First-principles data

1. interstitial hydrogen in amorphous indium titanium oxide (In:Ti = 5:1), E_F − E_CBM = 0, Δμ = 0 with respect to ½H2: HSE06 (relaxed in HSE06) (remark: a learned potential made the glass; not checked against measurements; single trapped electrons weren't searched, and may be lower in hybrids; some of its traps are shallow in r2SCAN, and may ionise in a larger cell) σ of the defect formation energy E^f over all sampled sites for q = -1 0.39 eV
2. WO3 (amorphous), reaction W-O + H2S → W-SH + H-O of one molecule with one W-O bond, representative scissile bond of 1.93 Å, attacked W center 6-fold coordinated by O, departing O 2-fold by W with a bond angle of 109°: r2SCAN on r2SCAN+rVV10 geometries (remark: the same calculation in r2SCAN+rVV10 missed its lab check on reaction energies; a learned potential made the glass; its cells are open ones, with large voids; the search is unsure in glasses with a metal; the attacked bond doesn't fully break) energy of the product minus that of the free molecule plus the empty glass 0.39 eV
3. amorphous In-Ga mixed oxide with a molar In-to-Ga ratio of 1:5, O atom (bonded to 1 In and 3 Ga at 1.87 to 2.28 Å), pristine, quenched model 7: r2SCAN (remark: such values missed their lab check; a learned potential made the glass) electric quadrupole coupling constant C_Q of the O-17 nucleus -3.99 MHz, asymmetry parameter η of the electric field gradient tensor 0.20
4. AlH(CH3)2* → AlH(CH3)* + CH3* step on a mixed Al/Sc-terminated Al3Sc(111) slab carrying 8.6 co-adsorbed CH3 per nm² beforehand, A = 1.16 nm²: optB88-vdW//rev-vdW-DF2 (remark: the same calculation in rev-vdW-DF2 missed its lab check on clean surfaces' barriers) forward barrier E_a,fwd, referenced to the adsorbed reactant 1.65 eV, apparent activation energy relative to the gas-phase reactant 0.93 eV
5. a 2-atom Ru cluster on β-Si3N4(10-10) with 4.5 NH2 and 4.5 NH per nm²: r2SCAN+rVV10 (remark: this method missed its lab check; reactions weren't searched for, so a lower one may exist) energy difference E(surface bonds broken) − E(lowest intact form) -1.14 eV
6. interstitial hydrogen in amorphous tin zinc oxide (Sn:Zn = 1:1), 155-atom cell, configuration 2, Fermi energy at the conduction band edge, ½H2 reference: HSE06 (remark: a learned potential made the glass; the activation energy is too high, to judge by measurements on In-Ga-Zn oxides) formation plus migration energy for long-range diffusion, from the lowest-energy site, charge state +1 -0.10 eV
7. IrF6 adsorbed on B-precovered Ir(111) with 21.3 B atoms per nm², A = 1.03 nm²: rev-vdW-DF2 (remark: the surface itself rearranges; an adsorbed state may be short-lived; the search may have missed a lower arrangement of the layer) shortest Ir-B distance (adsorbate Ir, surface B) 2.62 Å, shortest F-B distance (adsorbate F, surface B) 1.41 Å, longest intra-adsorbate Ir-F bond length 2.27 Å
8. clean Pt(111) single-crystal surface, ordered monolayer of the carboxylic acid C13H10O2 (R-COOH → RCOO* + ½ H2, R = biphenyl-4-yl): r2SCAN+rVV10 on rev-vdW-DF2 geometries (remark: not checked against measurements; a small difference, which magnifies errors) reaction energy per additional molecule as coverage goes from 3.75 to 4.28 nm⁻² (negative if favourable) -1.8 eV, reaction energy per additional molecule as coverage goes from 4.28 to 5.00 nm⁻² (negative if favourable) -1.4 eV
9. a-InGaZnO4 (cooling rate 3 K/ps), O atom (neighbours Ga at 1.86 Å (which has 4 O), Ga at 1.86 Å (5 O), Zn at 1.93 Å (4 O)), pristine, quenched model 6: r2SCAN ΔSCF (remark: not checked against measurements; a learned potential made the glass) O 1s chemical shift in binding energy, referenced to the average of all O sites in the defect-free film 0.13 eV
10. GaN (10-10) face with all top gallium sites singly occupied by NH2 and all top nitrogen sites singly occupied by hydrogen, surface N atom (bonded to 2 H and Ga, and to Hf of the adsorbate; donating an H bond to N; 0.1 Å above the adsorbate-free surface's top heavy atom) beside the adsorbed product of the step N-H* + Hf(NMe2)4 → N-Hf(NMe2)3* + HNMe2, surface coverage 1.01 nm⁻²: HSE06 ΔSCF on r2SCAN+rVV10 geometries (remark: its lab check passed, but had no case like this; the product may have lower forms) binding energy E_b of the nitrogen 1s level with respect to the vacuum level of the surface without adsorbates (calibrated to one measured line) 402.42 eV, N 1s core-level shift with respect to the substrate line 1.24 eV
11. amorphous In-Ga-Zn oxide (In:Ga:Zn = 4:2:3), O atom (bonded to 2 In and 2 Zn; 2.43 Å from the defect) at an O vacancy holding one H (charge -1; as H on metal; the missing O was bonded to 3 In and 1 Zn; nearest metals In at 2.0 Å, In at 2.0 Å, Zn at 2.3 Å, In at 2.7 Å and Zn at 3.2 Å): r2SCAN (remark: not checked against measurements; a learned potential made the glass; it may ionize in a larger cell; metals trap two of the electrons, and in HSE06 such forms are almost never as stable as charge +1; without the cell's charged background, about 0.2 eV higher per unit of positive charge; with the core hole its sign may differ) initial-state O 1s core-level binding energy shift relative to the O average in the defect-free film -0.59 eV, initial-state ΔBE(O 1s) vs. the same atom without the defect -0.08 eV
12. surface reaction N2O_ads → NO_ads + N_ads on Mo(110) with 10.7 × 10¹⁴ cm⁻² of preadsorbed CO, A = 1.12 nm²: harmonic transition-state theory on r2SCAN+rVV10//rev-vdW-DF2 (remark: the same calculation in rev-vdW-DF2 missed its lab check on clean surfaces' barriers; the barrier may be too high, as the path starts above the reactants' lowest state; any barrier to entering the layer is left out) log₁₀ of the reaction probability per gas-surface collision at 300 °C, without blocking by the layer 0.0
13. adsorbed SiH3CH3 → adsorbed SiH2CH3 + adsorbed H on Ni/Si-terminated NiSi(111) bearing 0.6 iPr-dad ligands per nm², 1.54 nm² cell, iPr-dad: 1,4-diisopropyl-1,4-diazabutadiene: optB88-vdW//rev-vdW-DF2 (remark: not checked against measurements; an adsorbed state may be short-lived) reaction energy for separately adsorbed reactants and products -1.19 eV
14. Ge on Ru's site in amorphous Ru46W28N26, mean over sites: r2SCAN (remark: a learned potential made the glass) Bader charge of Ge 0.30 e, QTAIM atomic volume of Ge 12.8 Å3, on-site magnetic moment of Ge 0 Bohr magnetons, d_min(Ge–X), X = any neighbouring atom 2.21 Å
15. GaP, V_{Ga}-mediated Zn_{Ga} diffusion, path: the lowest for long-range travel, charge -4: PBEsol (remark: the pair may not be bound; not checked against measurements) migration energy barrier 1.81 eV
16. reaction Rh(cod)(Cp)* → Rh(cyclo[CCHCHCHCH])(cod)* + H* on Rh(111) precovered with 7.6 CO per nm², 1.57 nm² cell, cod: 1,5-cyclooctadiene: r2SCAN+rVV10//rev-vdW-DF2 (remark: the same calculation in rev-vdW-DF2 missed its lab check on clean surfaces' barriers; any barrier to entering the layer is left out; the slab's lower magnetic state isn't used) apparent activation energy relative to the gas-phase reactant -1.95 eV
17. solid Ca2(iPr-guan)4, hypothetical molecular crystal built by substitution into the Sr analogue's structure, P-1, 2 f.u. per primitive cell: rev-vdW-DF2 average Ca–N bond length 2.509 Å, average Ca–C bond length 2.998 Å, average distance between bridged Ca atoms 3.376 Å, intermolecular d_min(H···H) 2.07 Å, intermolecular d_min(C···C) 3.25 Å, closest approach of carbon and hydrogen atoms in different molecules 2.72 Å
18. TaC (space group No. 225), point defect K_{Ta}: PBEsol on r2SCAN geometries (remark: not checked against measurements) defect formation energy of dissolved K, chemical potentials fixed by bulk K and bulk Ta 6.87 eV
19. amorphous indium gallium zinc oxide with an atomic ratio of In:Ga:Zn = 2:1:3, 90 O atoms, pristine, quenched model 3: r2SCAN (remark: not checked against measurements; a learned potential made the glass) atom-to-atom spread (1σ) of the initial-state O 1s shift 0.30 eV, lowest O 1s core-electron binding energy (CEBE) shift from the site average in the initial-state picture -0.66 eV, maximum ΔE_B(O 1s) (initial-state, relative to the atoms' mean) 0.71 eV
20. dried amorphous SiO2, with strained, exposed Si and 1.4 free OH per nm², reaction O-H* + Si2Cl6 → O-Si(SiCl3)Cl2* + HCl (first ligand exchange; SiCl3 = trichlorosilyl), 1.45 nm² cell: RPBE//r2SCAN+rVV10 (remark: r2SCAN+rVV10 missed its lab check on barriers; includes a rearrangement after desorption; may bind too strongly, as part of the slab is held; one patch of a glass that a learned potential made) overall barrier E_b (biggest climb from any state to a downstream state, up to and including desorption) 1.58 eV
21. bare amorphous Al2O3, ligand transfer O* + COF2 → O-COF* + F*, which hands F to a top Al atom (originally bonded to 3 O), 1.11 nm² cell: HSE06-D3(BJ)//r2SCAN+rVV10 (remark: not checked against measurements; one patch of a glass that a learned potential made) adsorption energy of the reactant in the initial state, negative when bound -1.41 eV, E(product) − E(separated reactants) -2.15 eV
22. Ta2N (space group No. 162), Cd_{i} diffusion: RPBE on r2SCAN geometries (remark: not checked against measurements) migration energy in the (001) plane 1.26 eV, 3D migration barrier 2.75 eV, solution energy at the highest saddle point, relative to bulk Cd 10.07 eV
23. reaction HCHO* → HCO* + H* on Ru(0001) precovered with 1.3 hfac per nm², 1.59 nm² cell, hfac: hexafluoroacetylacetonate: r2SCAN+rVV10//rev-vdW-DF2 (remark: the same calculation in rev-vdW-DF2 missed its lab check on clean surfaces' barriers) forward barrier E_a,fwd, referenced to the adsorbed reactant 0.10 eV, reverse activation barrier from the separately adsorbed products 0.54 eV
24. amorphous In-Ga mixed oxide with a molar In-to-Ga ratio of 1:2, Ga atom (bonded to 4 O; 3.92 Å from the defect) at an O vacancy (charge +2; the missing O was bonded to 1 In and 2 Ga; nearest metals Ga at 2.0 Å, Ga at 2.1 Å, In at 2.2 Å, Ga at 3.3 Å and Ga at 3.5 Å): HSE06 on r2SCAN geometries (remark: such values missed their lab check; a learned potential made the glass; the sign means little, as η is near 1) C_Q(⁷¹Ga) -13.3 MHz
25. orthorhombic Hf0.5Zr0.5O2(100) on amorphous SiO2, Si atom (bonded to 3 O at 1.60 to 1.68 Å and 1 Si at 2.34 Å; 3.3 Å from the defect's centre; 1.2 Å into the amorphous SiO2 from the interface) at an O vacancy with added Cl (charge -1; 0.1 Å into the amorphous SiO2 from the interface) in a stack: PBEsol ΔSCF on HSE06 geometries (remark: atoms' shifts narrowly missed their lab check; one small model of the interface; the alloy is an ordered stand-in; includes a wider rearrangement of the stack; atoms move off their sites; the frozen core made Si's shifts 12% too large in test molecules) Si 2p binding energy shift with respect to the same atom without the defect -0.91 eV, initial-state Si 2p binding energy shift relative to the same atom in the defect-free structure -0.54 eV, Si 2p ΔBE, final-state part (with defect minus without, same atom) -0.37 eV
26. SiH3CH3(ads) → SiH2CH3(ads) + H(ads) on TaSi2(10-12) (Si termination, Ta precoverage 17.7 nm⁻²), A = 1.53 nm²: optB88-vdW//rev-vdW-DF2 (remark: the same calculation in rev-vdW-DF2 missed its lab check on clean surfaces' barriers; it may split as it lands; the layer has a lower arrangement that the search missed; further bonds break past the saddle) forward barrier E_a,fwd, referenced to the adsorbed reactant 0.36 eV
27. F⁻-induced scission of the Y–O bond of Y(OH)2(H2O)-OSi(OH)3 (a model cluster for Y silicate) in water, 3 added explicit waters, c(etchant) = 1 mol/L, via initial addition of the new group to the metal: ωB97M-V/C-PCM//B3LYP-D4 (remark: this method missed its lab check; the metal has fewer neighbors than in many solids, so may react far more easily than its film; the metal may hold too few waters; ωB97M-V's barriers on metals are below measured ones; forms with a further bridge, which can be much lower, were left out) ΔG‡ at 25 °C (maximum rise in G from the reactants or any prior minimum) 38.1 kJ mol⁻¹, log10 of the pseudo-first-order Eyring rate constant per bond in s⁻¹ at 25 °C and 1 mol/L etchant 6.1
28. 4H-SiC (P63mc) with V on 1.56% of the Si sites (7.6×10²⁰ cm⁻³), periodic array of neutral dopants, site beside 4 C (quasi-cubic), at the undoped r2SCAN lattice, site symmetry m, no spin-orbit coupling: r2SCAN (remark: not checked against measurements; another form is close in energy, and other methods may prefer it) theoretical average minority-spin in-gap impurity band energy relative to the VBM 2.43 eV, theoretical lowest energy of the in-gap impurity band in the minority-spin channel with respect to the valence band edge 2.38 eV, theoretical height of the minority-spin in-gap dopant band top above the VB edge 2.47 eV, minority-spin in-gap impurity band filling 0.0 %, dopant (V) contribution to the spin-minority defect band in the gap 84 %, weight of the minority-spin in-gap impurity band on the neighbors of V 2 %
29. GaSb, nearest-neighbor V_{Sb}–Si_{Sb} pair, lowest-energy configuration for each charge state: DD-r2SCAN (remark: not checked against measurements) Ω_rel for q = +2 with E_F at the valence-band maximum 13.4 Å3, defect relaxation volume in charge state +2 at E_F = E_CBM 59.9 Å3, min. slope of formation energy vs. (001) biaxial tensile strain across orientational variants of the defect, q = +2, E_F = VBM -57 meV/%, maximum dE_f/dε over defect orientations for biaxial tensile strain in the (001) plane, q = +2, E_F at the VBM -51 meV/%, strain sensitivity of the defect formation energy under [110] uniaxial tensile stress, signed minimum over orientations (q = +2, Fermi level at VBM) -32 meV/%, strain coefficient of the formation energy (tension positive) for uniaxial loading along [110] with free lateral relaxation, most positive over orientations, charge +2, Fermi level at E_V -24 meV/%
30. amorphous indium gallium zinc oxide with an atomic ratio of In:Ga:Zn = 1:1:4, hydroxyl's O at interstitial H (charge +1): HSE06 on r2SCAN geometries (remark: such values missed their lab check; a learned potential made the glass; most sites include a lasting rearrangement of the glass) site-averaged ¹⁷O quadrupolar coupling magnitude abs(C_Q) over 5 sites bonded to 3 Zn 5.37 MHz
31. reaction NbH3Cp2* → NbH2Cp2* + H* on Si-terminated NbSi2(10-12) precovered with 4.9 I per nm², A = 2.05 nm²: harmonic transition-state theory on optB88-vdW//rev-vdW-DF2 (remark: the same calculation in rev-vdW-DF2 missed its lab check on clean surfaces' barriers; the surface itself rearranges; any barrier to entering the layer is left out; may be too fast, as any rise to the separated fragments isn't counted) log₁₀ of the reaction probability per gas-surface collision at 300 °C, without blocking by the layer -0.3
32. GaAs, nearest-neighbor N_{As}–Ga_{As} pair, charge -1, spin 1/2, about C1 symmetry, nucleus: N with 4 Ga at 2.03 to 2.07 Å, part of the defect, 3.96 Å from the atom with the most spin: DD-PBE0 on HSE06 geometries isotropic ¹⁴N hfcc -0.68 MHz, axial part b of the ¹⁴N hyperfine interaction (A∥ = a_iso + 2b) -0.14 MHz, e²Qq/h (¹⁴N) -0.57 MHz, ∫(ρ↑ − ρ↓) dV over the atom's Voronoi cell -0.001 electrons